We ran DFT-PBEsol on Hf3TiO8 (space group C222) and found that its theoretical VBM–CBM gap is 3.02 eV.
When Y2Sc3AlN6 (space group C2/m) is calculated with GW (G0W0@PBEsol), the theoretical VBM–CBM gap is 0.96 eV.
When Li4NbAu3O8 (space group C2/m) is calculated with PBE+U, the electronic DOS in a window of about ±0.4 eV centered on the Fermi energy is 0.263 states/eV per atom.
We ran MACE-MPA-0 (machine-learned potential) on orthorhombic Ti$_2$CN (space group Pmmn) and found that its cell volume per atom is 9.8 Å3/atom.